compound & space group & case & functional & remark & result \\
\hline
Ag2PdSn & Amm2 & on the lattice of Ag2InSn & PBEsol+DMFT & - & largest lasting moment of a d shell in the paramagnet 0.012 μB; largest instantaneous moment of a d shell 0.572 μB; mass enhancement of the quasiparticles 1.009 \\
Sr3TaN3 & Cmcm & - & GGA-PBEsol & - & lowest optical phonon at the zone centre (negative if imaginary) 23.56 cm⁻¹ \\
Na2Ga2SeTe3 & C2 & - & PBE0+SOC & - & volume 32.1 Å³/atom \\
Al4PAs3 & Pmm2 & -4.5% uniaxial strain along [001], other dimensions held & GGA-PBEsol & - & calculated smallest direct gap 0.968 eV \\
Mo-Ag-Ni compound MoAgNi2 & No. 25 & - & GGA-PBEsol & - & density of states within about 0.2 eV of the Fermi level 1.072 states/eV per atom; mean Fermi velocity 2.473 10⁵ m/s; shear modulus (Hill average) 43.71 GPa; Young's modulus (Hill average) 122.8 GPa; Drude plasma energy (mean over directions) 4.319 eV; resistivity times mean free path, ρλ (mean over directions) 8.908 10⁻¹⁶ Ω m² \\
ZnAg2SiS2Te2 & No. 5 & - & B3LYP & without LO-TO splitting & top optical phonon 467 cm-1 \\
ZrNi5 & Cmmm & +0.8% uniaxial strain along [010] & GGA-PBEsol & without LO-TO splitting & top optical phonon 264 cm-1 \\
Ta-Ni-Ga compound TaNiGa & No. 216 & - & GGA-PBEsol & - & shear modulus (Hill average) 97.76 GPa; Young's modulus (Hill average) 249.1 GPa; elastic constant C11 304.1 GPa; elastic constant C12 123.3 GPa; elastic constant C44 103.0 GPa \\
Mg3RbKGeP4 & No. 3 & +2.4% axial strain in the [001] direction & r²SCAN & - & calculated band gap 1.20 eV \\
CaY2Zn2Au & I4mm & - & GGA-PBEsol & - & energy of formation -0.48 eV/atom \\
Ge7C & No. 25 & - & GGA-PBEsol & - & volume 19.7 Å³/atom \\
SnBi4S7 (tin bismuth sulfide) & No. 164 & under uniaxial strain of +2.4% in the [11-20] direction, other dimensions fixed & PBE0 & - & calculated smallest direct gap 1.733 eV \\
Hf-Pt compound HfPt7 & No. 225 & - & HSE & - & energy of formation -0.60 eV/atom \\
MgPb4Se2S3 & Imm2 & - & r²SCAN & - & energy of formation -0.82 eV/atom \\
BaCa2MgO & P4/mmm & - & GGA-PBEsol & - & density of states within about 0.2 eV of the Fermi level 0.521 states/eV per atom; shear modulus (Hill average) 22.38 GPa; Young's modulus (Hill average) 55.74 GPa; elastic constant C11 58.60 GPa; elastic constant C12 37.53 GPa; elastic constant C13 18.14 GPa \\
Ir7Zn & Fm-3m & - & PET-MAD-S 1.6 (machine-learned potential) & - & shear modulus (Hill average) 154.8 GPa; Young's modulus (Hill average) 390.1 GPa; elastic constant C11 422.1 GPa; elastic constant C12 196.0 GPa; elastic constant C44 191.0 GPa; Poisson's ratio (Hill average) 0.260 \\
Nb-Ta-W-Mo compound NbTaWMo & No. 47 & - & HSE & - & density of states within about 0.2 eV of the Fermi level 0.631 states/eV per atom; mean Fermi velocity 7.042 10⁵ m/s \\
SeAt & No. 2 & - & rVV10 & - & volume 42.1 Å³/atom \\
ordered Cd0.8Mg0.2Se & No. 119 & - & PET-OMAD-S (machine-learned potential) & - & volume 27.7 Å³/atom \\
Ru-Co-Ni compound RuCo2Ni2 & No. 12 & - & HSEsol & - & calculated band gap 0.00 eV \\
Y-Zn-Al compound Y2ZnAl & No. 123 & - & LDA & - & energy of formation -0.42 eV/atom \\
ZnCdMgTeSe2 & No. 6 & - & GGA-PBEsol & - & longitudinal speed of sound in a polycrystal 3.801 km/s; transverse speed of sound in a polycrystal 1.838 km/s; elastic Debye temperature 203.8 K \\
Al5In2Sb4As3 & No. 160 & 1 GPa & r²SCAN & - & volume 27.7 Å³/atom \\
PbGe3Si2N8 & No. 160 & - & PET-OMat-S (machine-learned potential) & - & volume 10.5 Å³/atom \\
Hf-Pd-Ag compound Hf2PdAg & No. 123 & - & GGA-PBEsol & - & calculated band gap 0.00 eV \\
InPt2Si2 (indium platinum silicide) & No. 12 & - & r²SCAN & - & lowest optical phonon at the zone centre (negative if imaginary) 49.44 cm⁻¹ \\
LaMn2O6 (lanthanum manganese oxide) & No. 162 & - & SevenNet-0 (machine-learned potential) & without LO-TO splitting & top optical phonon 624 cm-1 \\
InBNP & No. 156 & 2.5 GPa & GGA-PBEsol & - & volume 13.5 Å³/atom \\
CaMg2Sb2 (calcium magnesium antimonide) & No. 164 & +0.5% axial strain in the [11-20] direction & r²SCAN & - & calculated smallest direct gap 1.965 eV \\
Ba3SrCa2F6 (barium strontium calcium fluoride) & No. 12 & - & HSE & - & volume 27.2 Å³/atom \\
Ti-Rh compound Ti3Rh & No. 223 & fixed Ti3Au cell & r²SCAN & - & density of states within about 0.2 eV of the Fermi level 1.444 states/eV per atom \\
W-Al compound WAl3 & No. 221 & - & HISS+SOC & without LO-TO splitting & top optical phonon 361 cm-1 \\